Computed values

[HSE06+SOC] rhombohedral CdIn₄As₄Se (R3m, #160), negative charge carriers (e⁻): S (900 K, doping 1e+18 cm⁻³) = -198 uV/K, S (900 K, doping 1e+19 cm⁻³) = -107 uV/K
[HSE06+SOC] tetragonal bismuth oxide (Bi₂O₃) (P-42₁c, #114), hole transport: S (900 K, doping 1e+18 cm⁻³) = 847 uV/K, S (900 K, doping 1e+19 cm⁻³) = 649 uV/K, S (900 K, doping 1e+20 cm⁻³) = 451 uV/K, S (900 K, doping 1e+21 cm⁻³) = 254 uV/K
[HSE06+SOC] hexagonal La₃CuSiS₇ (P6₃, #173), negative charge carriers (e⁻): S (900 K, doping 1e+18 cm⁻³) = -638 uV/K, S (900 K, doping 1e+19 cm⁻³) = -440 uV/K, S (900 K, doping 1e+20 cm⁻³) = -242 uV/K, S (900 K, doping 1e+21 cm⁻³) = -51 uV/K
[r2SCAN+SOC] Zn2In2S5 (P63mc), electrons (remark: The undoped crystal's own electrons and holes change the coefficient by 10 μV/K or more up to 10¹⁸ per cm³ at 600 K and up to 10¹⁹ at 900 K, and the second set's often at heavier doping and lower temperature too. Those values hang on the gap, and on giving electrons and holes the same relaxation time. r2SCAN usually makes a gap too narrow. HSE06 gives these bands a gap of 0.85 eV): S (900 K, doping 1e+18 cm⁻³) = -138 uV/K, S (900 K, doping 1e+19 cm⁻³) = -195 uV/K, S (900 K, doping 1e+20 cm⁻³) = -92 uV/K
[r2SCAN+SOC] tetragonal lanthanum tantalate (LaTaO₄) (I4₁/a, #88), hole transport: S (900 K, doping 1e+18 cm⁻³) = 864 uV/K, S (900 K, doping 1e+19 cm⁻³) = 666 uV/K, S (900 K, doping 1e+20 cm⁻³) = 467 uV/K, S (900 K, doping 1e+21 cm⁻³) = 269 uV/K
[HSE06+SOC] orthorhombic thallium tetrafluoroborate (TlBF₄) (Pnma, #62), hole transport (remark: The holes are so heavy that they may hop rather than move in bands, which the calculation assumes): S (900 K, doping 1e+18 cm⁻³) = 878 uV/K, S (900 K, doping 1e+19 cm⁻³) = 679 uV/K, S (900 K, doping 1e+20 cm⁻³) = 481 uV/K, S (900 K, doping 1e+21 cm⁻³) = 284 uV/K
[r2SCAN+SOC] anorpiment (arsenic trisulfide), hole transport: S (900 K, doping 1e+18 cm⁻³) = 682 uV/K, S (900 K, doping 1e+19 cm⁻³) = 484 uV/K, S (900 K, doping 1e+20 cm⁻³) = 288 uV/K, S (900 K, doping 1e+21 cm⁻³) = 112 uV/K
[r2SCAN+SOC] chalcopyrite copper indium telluride, negative charge carriers (e⁻) (remark: The undoped crystal's own electrons and holes change the coefficient by 10 μV/K or more up to 10¹⁸ per cm³ at 600 K and up to 10¹⁹ at 900 K, and the second set's often at heavier doping and lower temperature too. Those values hang on the gap, and on giving electrons and holes the same relaxation time. r2SCAN usually makes a gap too narrow. HSE06 gives these bands a gap of 0.80 eV): S (900 K, doping 1e+18 cm⁻³) = -174 uV/K, S (900 K, doping 1e+19 cm⁻³) = -214 uV/K, S (900 K, doping 1e+20 cm⁻³) = -174 uV/K
[HSE06+SOC] CdP2 (Pna21), holes: S (900 K, doping 1e+18 cm⁻³) = 744 uV/K, S (900 K, doping 1e+19 cm⁻³) = 546 uV/K, S (900 K, doping 1e+20 cm⁻³) = 352 uV/K, S (900 K, doping 1e+21 cm⁻³) = 181 uV/K
[HSE06+SOC] Y3Ag3TiS8 (R-3m), electrons: S (900 K, doping 1e+18 cm⁻³) = -798 uV/K, S (900 K, doping 1e+19 cm⁻³) = -601 uV/K, S (900 K, doping 1e+20 cm⁻³) = -403 uV/K, S (900 K, doping 1e+21 cm⁻³) = -203 uV/K
[HSE06+SOC] orthorhombic TaNiAs (Pnma, #62), negative charge carriers (e⁻): S (900 K, doping 1e+18 cm⁻³) = 15 uV/K, S (900 K, doping 1e+19 cm⁻³) = 12 uV/K, S (900 K, doping 1e+20 cm⁻³) = -10 uV/K, S (900 K, doping 1e+21 cm⁻³) = -90 uV/K
[HSE06+SOC] orthorhombic Ag₃VS₄ (Pmn2₁, #31), negative charge carriers (e⁻): S (900 K, doping 1e+18 cm⁻³) = -760 uV/K, S (900 K, doping 1e+19 cm⁻³) = -590 uV/K, S (900 K, doping 1e+20 cm⁻³) = -392 uV/K, S (900 K, doping 1e+21 cm⁻³) = -192 uV/K
[HSE06+SOC] trigonal Ca₂In₂S₅ (P-3m1, #164), negative charge carriers (e⁻): S (900 K, doping 1e+18 cm⁻³) = -466 uV/K, S (900 K, doping 1e+19 cm⁻³) = -271 uV/K, S (900 K, doping 1e+20 cm⁻³) = -100 uV/K
[HSE06+SOC] rhombohedral Sc₆MoO₁₂ (R-3, #148), negative charge carriers (e⁻) (remark: The electrons are so heavy that they may hop rather than move in bands, which the calculation assumes): S (900 K, doping 1e+18 cm⁻³) = -827 uV/K, S (900 K, doping 1e+19 cm⁻³) = -628 uV/K, S (900 K, doping 1e+20 cm⁻³) = -430 uV/K, S (900 K, doping 1e+21 cm⁻³) = -232 uV/K
[HSE06+SOC] tetragonal YScO₂S (P4mm, #99), hole transport: S (900 K, doping 1e+18 cm⁻³) = 824 uV/K, S (900 K, doping 1e+19 cm⁻³) = 626 uV/K, S (900 K, doping 1e+20 cm⁻³) = 428 uV/K, S (900 K, doping 1e+21 cm⁻³) = 231 uV/K
[r2SCAN+SOC] orthorhombic bismuth niobate (BiNbO₄) (Cmc2₁, #36), hole transport: S (900 K, doping 1e+18 cm⁻³) = 827 uV/K, S (900 K, doping 1e+19 cm⁻³) = 628 uV/K, S (900 K, doping 1e+20 cm⁻³) = 430 uV/K, S (900 K, doping 1e+21 cm⁻³) = 236 uV/K